According to PBEsol, AuAgK4SbAs in Cm, no. 8 (biaxial ε∥ = -0.75%, (001) plane) has a maximum first-shell Ag–neighbour separation r_max of 2.662 Å and a perpendicular strain ε⊥ along the (001) normal of 0.700 %.